Calculated properties

DFT-r2SCAN predicts that K₄U₃O₈(AsO₄)₂ in P2₁/c has an electrons per atom (filled shells, As 4s) of 0.5, a band centre from the valence band top (filled shells, As 4s) of -8.07 eV, an electrons per atom (filled shells, As 4p) of 1.2, a band centre from the valence band top (filled shells, As 4p) of -4.51 eV, an electrons per atom (filled shells, O 2p) of 4.7 and a band centre from the valence band top (filled shells, O 2p) of -2.21 eV.